{"formula": "SiGeO4", "sg": "P63mc", "xc": "r2SCAN+D3(BJ)", "remark": "doubtful: the cell and its end members may not have kept one structure", "E_mix (ref. SiO2 and GeO2, both P63/mmc) [meV atom⁻¹]": 5.174}
{"formula": "marcasite-type RuSb2", "case": "neutral Ru on the Sb site (RuSb), supercell size: 24 atoms", "xc": "PBEsol", "remark": "doubtful: the moment doesn't fit the electron count, so bands are partly filled on this k-mesh", "total spin moment ms of the cell [Bohr magnetons]": 0.576, "highest spin magnetic moment among all atomic sites [Bohr magnetons]": 0.318}
{"formula": "Pd1 Pt1 S2 Se2", "case": "freestanding sheet", "xc": "r2SCAN", "remark": "doubtful", "ionization potential [eV]": 5.9}
{"formula": "Cd1 Cl1 I3 Mg1", "case": "freestanding sheet", "xc": "HSE06@PBE", "calculated Eg [eV]": 3.1}
{"formula": "As2 Fe2 Rb1(101) surface", "sg": "I4/mmm, #139", "case": "7.2 Å thick film", "xc": "PBE", "near-Fermi-level density of states (DOS, window half-width ≈ 0.2 eV) [states/eV per atom]": 0.746, "spin polarization P close to the Fermi level [%]": -49.85, "highest spin magnetic moment among all atomic sites [Bohr magnetons]": 2.202}
{"formula": "Bi2 I1 Te1", "sg": "R-3m, #166", "case": "Br on the Te site (BrTe), with 12.5% bromine", "xc": "PBE+D3(BJ)", "remark": "doubtful: the moment doesn't fit the electron count, so bands are partly filled on this k-mesh", "total spin moment ms of the cell [Bohr magnetons]": 0.553, "highest spin magnetic moment among all atomic sites [Bohr magnetons]": 0.045}
{"formula": "coesite (SiO2)", "sg": "C2/c", "case": "Sn substituting for Si (site 2 of 2), 1 in 8", "xc": "HSE06@PBE", "calculated largest energy gap near the Fermi level [eV]": 5.649, "calculated HOMO-LUMO gap [eV]": 5.649, "observed": "undoped SiO2 (phase not stated): band gap = 9.0 eV (indirect)"}
{"formula": "Cu2 Mg2 Sb1 Sn1(100) surface", "sg": "Pmn21, #31", "case": "8.7 Å thick film", "xc": "vdW-DF-cx", "work function φ [eV]": 4.0}
{"formula": "Ag1 In2 Li2", "sg": "R3m, #160", "case": "neutral Li on the Ag site (LiAg), 35-atom supercell, elemental reference states", "xc": "PBE+D3", "remark": "doubtful: it includes the strain energy of another functional's geometry", "ΔEf [eV]": -0.4}
{"formula": "Nb1 O4 Sc1(100) surface", "sg": "Pmn21, #31", "case": "8.5 Å thick film", "xc": "PBEsol", "surface energy γ [J/m²]": 1.2}
{"formula": "Sc2TiSiO7", "sg": "Cm", "case": "(010) surface, 12.9 Å film", "xc": "SevenNet-l3i5 (machine-learned potential)", "surface energy γ [J/m²]": 1.2}
{"formula": "Nb1 O5 V1(100) surface", "sg": "Pmn21, #31", "case": "9.3 Å thick film", "xc": "PBE", "surface energy γ [J/m²]": 0.5}
{"formula": "AgCuAs2S2", "sg": "Pmn21", "case": "(100) surface, 5.8 Å film", "xc": "r2SCAN", "EA [eV]": 3.9}
{"formula": "3C-GaP(110) surface", "case": "5.8 Å thick film", "xc": "PET-OMAD-S (machine-learned potential)", "surface energy γ [J/m²]": 0.9, "observed": "surface energy = 0.94 J/m² ((110) face, fracture energy, fracture experiments)"}
{"formula": "Ge1 Pd6 Si2", "sg": "P3, #143", "xc": "PBE", "length of lattice vector a [Å]": 6.621, "cell parameter along the c axis [Å]": 3.503}
{"formula": "α-Al2O3", "sg": "R-3c", "case": "neutral O interstitial, 40-atom cell, O-rich", "xc": "LDA", "remark": "doubtful: it includes the strain energy of another functional's geometry", "ΔEf [eV]": 3.0}